First-principles data

According to PBEsol, a N_Ge-Oᵢ pair in Ge (at the measured lattice, charge +1, Cs symmetry, local vibrational mode: the 3rd highest of 5, shared by the defect's O and N) has a harmonic frequency calculated in the 64-atom host supercell with one k-point of 407 cm-1. According to HSE06, Al_In-F complex near the a-HfO₂/a-In₂O₃ interface (depth in a-In₂O₃ = 3.0 Å, relative to interface 1) (remark: one site in one model) has a net spin polarization N↑ − N↓ in charge state -1 of 0.00 μB. At the TASK level, N replacing O near the interface of an amorphous Al₂O₃ layer on amorphous InGaZnO₄ (depth in a-InGaZnO₄ = 0.6 Å, relative to interface 2) (remark: one site in one model; a metastable level in HSE06; includes a wider rearrangement of the stack; an unsure charge correction; its depth differs with its charge; the same calculation in HSE06 missed its lab check) shows a defect level (+5/+4) above EV of a-InGaZnO₄ of 1.45 eV and a defect level (+4/+3) above EV of a-InGaZnO₄ of 1.35 eV. At the HSE06//r2SCAN+rVV10 level, Mn/ML-WSe₂ (single adatom) at 3% biaxial tension (remark: the same calculation in r2SCAN+rVV10 missed its lab check on barriers) shows a lowest-barrier direction's hop activation energy of 0.243 eV. At the r2SCAN+rVV10 level, the band of the wag of NH2 bonded to Hf and Si (mixed with the rock of NH2 bonded to Si; twist of NH2 bonded to Hf and Si; the higher in wavenumber of 2 such; one mode per cell) at the reacting site after the step N-HfCl(NH2)2* + NH3 → N-Hf(NH2)3* + HCl (earlier: HfCl4 binds at N-H and loses Cl as HCl, then NH3 replaces the grafted group's Cl with NH2, releasing HCl (twice)) on β-Si₃N₄(0001) with 6.0 NH₂/nm² and 6.0 NH/nm² (simulation cell of 1.5 nm²) (remark: such values missed their lab check in r2SCAN+rVV10; the product may have lower forms) shows a wave number (harmonic) of 967 cm-1. At the DLPNO-CCSD(T)/CBS//B3LYP-D4 plus ωB97M-V/SMD solvation level, the cleavage of the Si–Si bond in the Si cluster model SiH(SiH₃)₂-SiH₃ by aqueous F⁻ (2 additional explicit water molecules, 1 M etchant, direct pathway without an adduct, not the lowest path found) (remark: this method missed its lab check; rough, as a constrained structure stands in for a saddle) shows a free energy of activation ΔG_act (25 °C, max. rise from reactants or any prior minimum) of 107.7 kJ mol⁻¹. According to optB88-vdW on rev-vdW-DF2 geometries, an ordered monolayer of the thiol C18H38S (R-SH → RS* + ½ H2, R = octadecyl) on bare Ru(0001) (5.29 molecules per nm², 1 per cell) (remark: this kind of calculation missed its lab check; such changes were mostly too negative; noisy by about 0.05 eV) has a change in work function after coating (Δφ) of -2.40 eV. At the r2SCAN with HSE06 band edges + a polaron self-interaction correction level, Li_Zn in inverse spinel Zn₂SnO₄ (No. 91) (Wyckoff 4a site with 6 O neighbours, mean distance 2.12 Å, under the most favourable growth conditions, Δμ_Li = -2.93 eV and Δμ_Zn = -2.18 eV relative to the elemental phases) (remark: not checked against measurements) shows a defect formation energy of the 0 charge state for EF at the valence band edge of 1.81 eV. According to RPBE on r2SCAN geometries, Zn migration by the vacancy mechanism in AuAl2 (Fm-3m) (on Al's site, paired with a vacancy of Al) (remark: not checked against measurements; activation energies built on it missed their lab check) has a 3D migration barrier of 0.89 eV and a peak energy of the highest impurity–vacancy exchange step, measured from the most strongly bound impurity–vacancy pair of 0.64 eV. According to rev-vdW-DF2, the band of the antisymmetric C-H stretch of CH3 bonded to Si (4 modes per cell) at the reacting site after the step O-H* + SiMe3(NC4H8) → O-SiMe2(NC4H8)* + CH4 on amorphous SiO2 with 4.1 OH per nm² (1.5 nm² cell) (remark: one small patch, and a learned potential made the glass; the product may have lower forms) has an average interatomic distance in the bonds that stretch of 1.102 angstrom. According to PBEsol, Cl at the asymmetric 61.9° grain boundary (1 -5 5)/(-7 -1 1) (Σ17) in fluorite CoSi2 (lowest arrangement found, 3.96 solute atoms per nm²) (remark: not checked against measurements; the solute changed the boundary's structure; counted from an added atom in the bulk, though it's lower there on a host's site; a lower structure may exist) has a segregation energy from an interstitial site in bulk CoSi2 (negative if bound) (mean per solute atom) of -2.12 eV. At the HSE06 level, Ge on Al's site next to Zn on Al's site in α-Al2O3 (R-3c) (charge +1, spin 1/2, about C1 symmetry, nucleus: O with 3 Al at 1.85 to 1.95 Å and 1 Zn at 1.93 Å, 2.7 Å from the atom with the most spin) shows a smallest-magnitude principal value of the ¹⁷O hyperfine tensor of 3.17 MHz, an oxygen-17 hyperfine interaction tensor eigenvalue with the middle absolute value of 3.33 MHz, a ¹⁷O principal hyperfine coupling constant (largest in magnitude) of -75.8 MHz and a core contribution to the ¹⁷O Fermi contact term of 21.9 MHz. According to HSE06, a Sc_Hf-Hᵢ pair in polar orthorhombic HfO₂ (No. 29) (charge -1, spin 1/2, about C1 symmetry, nucleus: O with 1 H at 1.03 Å, 1 Sc at 2.14 Å and 2 Hf at 2.18 to 2.30 Å, 1.03 Å from the atom with the most spin) (remark: this charge is never the stable one; the electron may be partly the host's own) has a local p-channel spin population (PAW-sphere projection) of 0.071 electrons. At the LAK on r2SCAN geometries level, an O atom (bonded to 2 Ga; 2.62 Å from the defect) at an O vacancy (charge +2; the missing O was bonded to 3 Ga; nearest metals Ga at 1.9 Å, Ga at 2.1 Å, Ga at 2.4 Å, Ga at 3.5 Å and Ga at 3.5 Å) in non-crystalline Ga₂O₃ (remark: such values missed their lab check; a learned potential made the glass) shows a ¹⁷O QCC (C_Q) of 5.39 MHz. At the LAK on r2SCAN geometries level, rutile GeO2 (P42/mnm) with Ce on 4.17% of the Ge sites (1.5×10²¹ cm⁻³) (periodic array of neutral dopants, at the undoped r2SCAN lattice, site symmetry mmm, no spin-orbit coupling) (remark: not checked against measurements; another form is close in energy, and other methods may prefer it) shows a number of free charge carriers in the host bands per impurity atom of 0.00. At the PBEsol on rescaled r2SCAN geometries level, an additional S atom in a-W₂N (in one cell, at the highest saddle of the easiest endless path, with nearby atoms W 2.29, W 2.35, W 2.38, W 2.40, W 2.40, N 2.48, N 2.59 Å away, without zero-point energy) (remark: not checked against measurements; a site's energy may be too low, if the glass itself settled; the glass itself settled at a saddle, which makes this unsure; a cell of the glass isn't fully settled; the settled glass's own saddles weren't calculated, which makes the barrier unsure; a most stable site has a host atom moved to another place, and a lower one may have been missed; for H in metallic glasses such barriers are mostly above the measured ones; a learned potential made the glass) shows a diffusion barrier of 4.11 eV. According to RPBE//r2SCAN+rVV10, the etch step (*N)(*O)2Si(NH2) + HF(g) + H2O(g) → (*N)(*O)SiF(NH2) + *OH + H2O(g) (HF breaking the Si-O back bond, with H2O as the proton's relay) on a-Si₂N₂O slab carrying 1.7 NH₂, 3.4 OH and 3.4 NH per nm² of surface (reacting Si: initial d(Si-O) = 1.63, 1.64 Å, d(Si-N) = 1.71, 1.72 Å, 1.63 Å bond broken, 1.18 nm² supercell) (remark: not checked against measurements; its edge-sharing tetrahedra may be unusually reactive; one patch of a glass that a learned potential made; one site of one small amorphous model; the surface is metastable, as it has a lower form) has a net energy change from isolated reactants to isolated products of 0.15 eV and an energy change on forming the adsorbed products from the separated reactants of -0.22 eV. At the r2SCAN level, MgZnO₂:Ce (Pmc2₁, No. 26) with Ce substituting for 3.12% of the Mg (6.6×10²⁰ cm⁻³) (chemically ordered alloy, periodic neutral impurities, r2SCAN lattice of the undoped host, spin-orbit coupling neglected) (remark: not checked against measurements) shows a mean energy of the second-lowest majority-spin Ce f level in the conduction band (above the valence band edge) of 4.66 eV, a bottom of the second-lowest majority-spin Ce f level in the conduction band (above the valence band edge) of 3.95 eV, a top of the second-lowest majority-spin Ce f level in the conduction band (above the valence band edge) of 5.26 eV, a filling of the second-lowest majority-spin Ce f level in the conduction band of 0.0 % and a share on Ce of the second-lowest majority-spin Ce f level in the conduction band of 82 %. At the r2SCAN level, wurtzite Al₀.₆₇Sc₀.₃₃N with Hf on 8.33% of the cation sites and C on 8.33% of the anion sites (0 GPa, Al₂₈Sc₁₆Hf₄C₄N₄₄ quasirandom supercell, single configuration, one polar domain) (remark: the same calculation in r2SCAN+rVV10 missed its lab check) shows a d33 of 30.9 pm/V, a d31 of -10.7 pm/V, a d15 of -1.5 pm/V and a d33,f (clamped film, along c) of 15.75 pm/V. According to r2SCAN on HSE06 geometries, Hg on Ti's site in rutile TiO2 (P42/mnm) (charge -1, spin 1/2, about Ci symmetry, nucleus: O with 2 Ti at 1.83 to 1.86 Å and 1 Hg at 2.31 Å, 2.31 Å from the atom with the most spin, mean of 2 alike) (remark: this charge is never the stable one; in a test radical the isotropic part was over 25% off the all-electron value) has an isotropic ¹⁷O HFCC of -2.88 MHz and a ¹⁷O anisotropic hfi parameter (A∥ − a)/2 of -5.65 MHz. At the PBEsol on HSE06 geometries level, a Si_Ga-Nᵢ pair in GaN (charge +1, spin 1/2, about Cs symmetry, nucleus: Ga with 4 N at 1.91 to 1.94 Å, 2.6 Å from the atom with the most spin) shows a CQ(⁶⁹Ga) of 33.7 MHz and a Voronoi atomic spin population ρ of 0.028 electrons. According to r2SCAN+rVV10, the reaction Y-O + H2 → Y-H + H-O of one molecule with one Y-O bond in amorphous Y2O3 (at one 2.28 Å bond picked for a low product, with the attacked Y bonded to 6 O, and the leaving O to 4 Y at angles of 89°, 100° and 134° to the bond, at the transition state) (remark: a learned potential made the glass; other bonds change too; the attacked bond doesn't fully break) has a Bader atomic charge Q of the attacked yttrium centre of 2.16 e, a QTAIM charge of the leaving O atom of -1.38 e, a Bader charge of the molecule's attacking hydrogen of -0.46 e and a Bader charge on the transferred H atom of 0.32 e. At the ωB97X-D3(BJ) level, the gas-phase ligand exchange PtF6 + Ga(CH3)3 → Pt(CH3)F5 + Ga(CH3)2F shows a bond length r(Pt–F) (reactant 1, reacting bond) of 1.82 angstrom, a Pt–F Mayer bond order in the first reactant (reacting bond) of 0.93, a Hirshfeld charge q_Pt in reactant 1 of 1.05 e, a Ga–C interatomic distance for the bond undergoing reaction in the second reactant of 1.97 angstrom, a Mayer bond order (MBO) of the reactive Ga–C bond in the second reactant of 1.03 and a Hirshfeld charge of the gallium atom in the second reactant of 0.52 e. At the B3LYP-D4/C-PCM level, the intermediate in the aqueous cleavage of the Si-O bond of Si(OH)3-OGa(OH)2(H2O) (a cluster model of a silicate of Ga) by water (helped by H3PO4) (3 further explicit waters, etchant at 1 mol/L, associative path; at this point: adduct) shows an interatomic distance r(Si-O) for the bond to the departing group of 1.826 angstrom.